DFT results

| Crystal | Space group | Case | Theory | Result |
|---|---|---|---|---|
| Yb(OH)2Cl | Pnma | at 300 K | r2SCAN+rVV10 | median velocity of phonons carrying heat along the best-conducting direction 1.9 km s⁻¹; median τ of heat-carrying phonons along the κ_max direction 6.3 ps |
| Cu2InBSe4 | I-4, no. 82 | at 300 K | r²SCAN | κ_L ∥ a (within one 100 nm grain) 1.9 W/m·K; b-axis κ_ph within one 100 nm crystallite 1.9 W/m·K; intragrain lattice thermal conductivity along c for a grain size of 100 nm 1.7 W/m·K |
| zinc beryllium sulfide (Zn3BeS4) | R3m, no. 160 | - | r²SCAN | phonon cutoff frequency 621 cm-1; highest LO phonon frequency at Γ 621 cm-1; mean vibrational frequency 252 cm-1; Debye temperature from the mean lattice vibrational frequency 483 K; largest gap in the vibrational density of states (VDOS) 59 cm-1; vibrational zero-point energy 46.8 meV/atom |
| barium strontium sulfide (Ba5SrS6) | C2/m, no. 12 | at 600 K | r2SCAN+rVV10 | median mean free path of heat-carrying phonons 42 nm; median group velocity of heat-carrying phonons 2.1 km s⁻¹; median phonon lifetime (heat-carrying modes) 17 ps |
| Cu2MgSiS4 | I-42m, no. 121 | - | r²SCAN | Cu c-axis RMS displacement at 298 K 0.124 Å; rms thermal displacement of Cu atoms normal to the c axis at 298 K 0.121 Å; Mg c-axis RMS displacement at 298 K 0.127 Å; rms thermal displacement of Mg atoms normal to the c axis at 298 K 0.105 Å; Si c-axis RMS displacement at 298 K 0.082 Å; rms thermal displacement of Si atoms normal to the c axis at 298 K 0.084 Å |
| nickel tantalum oxide (NiTaO4) | P2/c, no. 13 | - | HSE06 | optical dielectric constant 6.71; refractive index n 2.59; optical anisotropy Δn 0.435; sub-bandgap reflectance 0.196; electronic contribution to the polarizability 9.75 Å³ per formula unit |
| HfGe2 (hafnium digermanide) | Cmcm, no. 63 | at 300 K | r²SCAN | 100 × F_cubic/F_harmonic at classical thermal displacements 15; percentage contribution of four-phonon processes to the scattering of heat-carrying phonons 8; percentage of κ_lat carried by phonon coherences 1 |
| CrSbO5 | C2/c | - | r2SCAN+U | phonon cutoff frequency 943 cm-1; highest LO phonon frequency at Γ 936 cm-1; mean vibrational frequency 409 cm-1; Debye temperature from the mean lattice vibrational frequency 786 K; largest gap in the vibrational density of states (VDOS) 158 cm-1; vibrational zero-point energy 76.2 meV/atom |